Simulation summary

Compound	Symmetry	System	Functional	Remark	Result
RbC4N5	#14	hole transport	r²SCAN with spin–orbit coupling	The holes are so heavy that they may hop rather than move in bands, which the calculation assumes	(S²σ/τ)_max at T = 900 K 1.6 ×10¹⁰ W/(m K² s)
BiLaO4	#15	hole transport	HSE06 with spin–orbit coupling	-	(S²σ/τ)_max at T = 300 K 16 ×10¹⁰ W/(m K² s); (S²σ/τ)_max at T = 600 K 24 ×10¹⁰ W/(m K² s); (S²σ/τ)_max at T = 900 K 27 ×10¹⁰ W/(m K² s)
Bi2Ba3Te2S4	#166	conduction electrons	HSE06 with spin–orbit coupling	-	peak thermoelectric power factor per relaxation time at 600 K for a thermopower magnitude of 100 μV/K or more 4.3 ×10¹⁰ W/(m K² s); peak thermoelectric power factor per relaxation time at 900 K for a thermopower magnitude of 100 μV/K or more 6.3 ×10¹⁰ W/(m K² s)
Bi2Ge3Te6	#166	hole transport	HSE06 with spin–orbit coupling	-	(S²σ/τ)_max at T = 300 K 40 ×10¹⁰ W/(m K² s); (S²σ/τ)_max at T = 600 K 67 ×10¹⁰ W/(m K² s); (S²σ/τ)_max at T = 900 K 80 ×10¹⁰ W/(m K² s)
Bi4Ba8H2O	#139	hole transport	r²SCAN with spin–orbit coupling	The undoped crystal's own electrons and holes change the coefficient by 10 μV/K or more up to 10¹⁸ per cm³ at 600 K and up to 10¹⁹ at 900 K, and the second set's often at heavier doping and lower temperature too. Those values hang on the gap, and on giving electrons and holes the same relaxation time. r2SCAN usually makes a gap too narrow	(S²σ/τ)_max at T = 300 K 2.6 ×10¹⁰ W/(m K² s); (S²σ/τ)_max at T = 600 K 6.8 ×10¹⁰ W/(m K² s); (S²σ/τ)_max at T = 900 K 11 ×10¹⁰ W/(m K² s)
rhombohedral Sb2Se3	#166	conduction electrons	HSE06 with spin–orbit coupling	-	(S²σ/τ)_max at T = 300 K 2.4 ×10¹⁰ W/(m K² s); (S²σ/τ)_max at T = 600 K 13 ×10¹⁰ W/(m K² s); (S²σ/τ)_max at T = 900 K 36 ×10¹⁰ W/(m K² s)
Bi2CaTe4	#166	hole transport	r²SCAN with spin–orbit coupling	The undoped crystal's own electrons and holes change the coefficient by 10 μV/K or more up to 10¹⁸ per cm³ at 300 K, up to 10¹⁹ at 600 K and up to 10²⁰ at 900 K, and the second set's often at heavier doping and lower temperature too. Those values, of which some even have their sign reversed, hang on the gap, and on giving electrons and holes the same relaxation time. r2SCAN usually makes a gap too narrow. HSE06 gives these bands a gap of 0.16 eV	(S²σ/τ)_max at T = 900 K 13 ×10¹⁰ W/(m K² s)
SnCaBa	#62	conduction electrons	HSE06 with spin–orbit coupling	-	(S²σ/τ)_max at T = 300 K 7.5 ×10¹⁰ W/(m K² s); (S²σ/τ)_max at T = 600 K 16 ×10¹⁰ W/(m K² s)
BiSr4AsO	#107	conduction electrons	HSE06 with spin–orbit coupling	-	(S²σ/τ)_max at T = 300 K 3.7 ×10¹⁰ W/(m K² s); (S²σ/τ)_max at T = 600 K 12 ×10¹⁰ W/(m K² s); (S²σ/τ)_max at T = 900 K 24 ×10¹⁰ W/(m K² s)
ZnCaGe	#187	hole transport	r²SCAN with spin–orbit coupling	The undoped crystal's own electrons and holes change the coefficient by 10 μV/K or more up to 10²¹ per cm³ at 300 K, up to 10²¹ at 600 K and up to 10²¹ at 900 K, and the second set's often at heavier doping and lower temperature too. Those values, of which some even have their sign reversed, hang on the overlap, and on giving electrons and holes the same relaxation time. r2SCAN can close a real gap. HSE06 gives these bands no gap	(S²σ/τ)_max at T = 300 K 0.23 ×10¹⁰ W/(m K² s); (S²σ/τ)_max at T = 600 K 1.2 ×10¹⁰ W/(m K² s)
Sb2AsS2	C2/m	holes	HSE06 with spin–orbit coupling	-	peak thermoelectric power factor per relaxation time at 600 K for a thermopower magnitude of 100 μV/K or more 6.6 ×10¹⁰ W/(m K² s)
MoW2S6	#156	conduction electrons	HSE06 with spin–orbit coupling	-	(S²σ/τ)_max at T = 300 K 11 ×10¹⁰ W/(m K² s); (S²σ/τ)_max at T = 600 K 30 ×10¹⁰ W/(m K² s); (S²σ/τ)_max at T = 900 K 51 ×10¹⁰ W/(m K² s)
ReO2F3	#14	hole transport	HSE06 with spin–orbit coupling	The holes are so heavy that they may hop rather than move in bands, which the calculation assumes	(S²σ/τ)_max at T = 300 K 4.1 ×10¹⁰ W/(m K² s); (S²σ/τ)_max at T = 600 K 4.5 ×10¹⁰ W/(m K² s); (S²σ/τ)_max at T = 900 K 4.1 ×10¹⁰ W/(m K² s)
Sr2SnO2Se2	C2/m	holes	HSE06 with spin–orbit coupling	-	(S²σ/τ)_max at T = 300 K 22 ×10¹⁰ W/(m K² s); (S²σ/τ)_max at T = 600 K 48 ×10¹⁰ W/(m K² s); (S²σ/τ)_max at T = 900 K 62 ×10¹⁰ W/(m K² s)
GaCuTe2	#156	hole transport	HSE06 with spin–orbit coupling	-	(S²σ/τ)_max at T = 300 K 4.0 ×10¹⁰ W/(m K² s); (S²σ/τ)_max at T = 600 K 7.5 ×10¹⁰ W/(m K² s); (S²σ/τ)_max at T = 900 K 17 ×10¹⁰ W/(m K² s)
Zn3ScP3	#194	conduction electrons	r²SCAN with spin–orbit coupling	The undoped crystal's own electrons and holes change the coefficient by 10 μV/K or more up to 10¹⁸ per cm³ at 300 K, up to 10¹⁹ at 600 K and up to 10²⁰ at 900 K, and the second set's often at heavier doping and lower temperature too. Those values, of which some even have their sign reversed, hang on the gap, and on giving electrons and holes the same relaxation time. r2SCAN usually makes a gap too narrow	(S²σ/τ)_max at T = 300 K 31 ×10¹⁰ W/(m K² s); (S²σ/τ)_max at T = 600 K 56 ×10¹⁰ W/(m K² s)